Compound  Symmetry  Case  Theory  Remark  Result
rhombohedral BiLi2O6Ta  R3  -  HSE06 hybrid DFT  -  energy of formation -1.96 eV per atom
tetragonal AlCuIn4Te8  P-42m  -  HSEsol  without LO-TO splitting  top optical phonon 323 cm⁻¹
tetragonal InN2Sc  P4/nmm  -  DFT-LDA  -  energy of formation -1.13 eV per atom
tetragonal CaPt2TiZr  I-4m2  -  DFT (PBEsol)  -  energy of formation -0.77 eV per atom
rhombohedral MgSc4Zn3  R-3m  -  DFT-LDA  -  calculated band gap 0.00 eV
cubic Al3Ge  Pm-3m  -  r2SCAN meta-GGA  doubtful  mean Fermi velocity 10.55 10⁵ m/s
LuVS4  C2/c  -  DFT (PBEsol)  -  elastic Debye temperature 318.9 K
trigonal As2Ru3  P-3m1  -  MACE-MPA-0 (machine-learned potential)  without LO-TO splitting  top optical phonon 262 cm⁻¹
TiFe2Co2Au  Imm2  -1% biaxial strain in the (001) plane  r2SCAN meta-GGA  doubtful  lattice constant a 4.764 Å; lattice constant b 4.774 Å; lattice constant c 6.814 Å; density 10.17 g/cm³; mean distance to the nearest neighbour 2.510 Å; shortest distance from Fe to its first shell of neighbours 2.377 Å
monoclinic Na2O5Sn2  C2/m  -  BEEF-vdW  -  calculated smallest direct gap 1.345 eV
Rb4SSe  R-3m  on the lattice of K4SSe  DFT (PBEsol)  -  calculated band gap 2.13 eV
cubic AlSiW6  Pm-3  -  rev-vdW-DF2  -  volume 15.1 Å³ per atom
orthorhombic CLaNi2P  Cmcm  -  DFT (PBEsol)  -  volume 13.7 Å³ per atom
NaHSe  Cc  -  optB88-vdW  -  calculated band gap 2.56 eV
orthorhombic Ni4PbSc  Cmmm  -  HSE06 hybrid DFT  -  density of states within about 0.2 eV of the Fermi level 0.587 states/eV per atom; shear modulus (Hill average) 51.22 GPa; Young's modulus (Hill average) 137.0 GPa; Poisson's ratio (Hill average) 0.338; longitudinal speed of sound in a polycrystal 4.786 km/s; transverse speed of sound in a polycrystal 2.369 km/s
Y2IrNiB2N2  P-4m2  -  MACE-MPA-0 (machine-learned potential)  -  elastic constant C44 86.45 GPa; Poisson's ratio (Hill average) 0.290; longitudinal speed of sound in a polycrystal 6.145 km/s; transverse speed of sound in a polycrystal 3.341 km/s; elastic Debye temperature 484.1 K
tetragonal AlRh5  P4/mmm  -  r2SCAN meta-GGA  -  density 11.01 g/cm³; mean distance to the nearest neighbour 2.618 Å; lattice constant a 2.740 Å; lattice constant c 10.88 Å; mean distance from the Rh site to its 12 nearest neighbours 2.696 Å
Mg3RuGa3Ge2  P-62m  -  MACE-MPA-0 (machine-learned potential)  -  shear modulus (Hill average) 19.65 GPa; Young's modulus (Hill average) 53.42 GPa; elastic constant C11 80.61 GPa; elastic constant C12 56.09 GPa; elastic constant C13 54.08 GPa; elastic constant C33 79.51 GPa
monoclinic PtSeTe  C2/m  -  r²SCAN+D3(BJ)  -  shortest distance from Pt to its first shell of neighbours 2.522 Å; longest distance from Pt to its first shell of neighbours 2.684 Å
CdZn3Te4  P-4m2  -  Stillinger-Weber (force field)  -  volume 29.7 Å³ per atom
orthorhombic CGe3Si2  Imm2  -  DFT (PBEsol)  -  energy of formation 0.30 eV per atom
CsPdO6I  P312  -  HSE06 hybrid DFT  -  calculated band gap 3.37 eV
hexagonal BeSTe2Zn2  P63mc  +1.5% biaxial strain in the (11-20) plane  DFT (PBEsol)  -  lowest optical phonon at the zone centre (negative if imaginary) 29.21 cm⁻¹
tetragonal AlSn2Y  I4/mmm  -  DFT (PBEsol)  -  elastic constant C13 41.44 GPa; elastic constant C33 126.0 GPa; elastic constant C44 40.66 GPa; Drude plasma energy (mean over directions) 5.628 eV; Drude plasma energy (in the basal plane) 5.951 eV; Drude plasma energy (along c) 4.919 eV